Computed values

r2SCAN+rVV10 gives a Si atom (bonded to 2 N and 2 C) of intact adsorbed SiMe2(NMe2)2 on bare bixbyite In2O3(111) (coverage 0.56 per nm²) a shortest bond length Si-N of 1.81 Å, a longest bond length Si-N of 1.83 Å, a shortest bond length Si-C of 1.85 Å, a longest bond length Si-C of 1.88 Å and a height above the adsorbate-free surface's top heavy atom of 2.0 Å.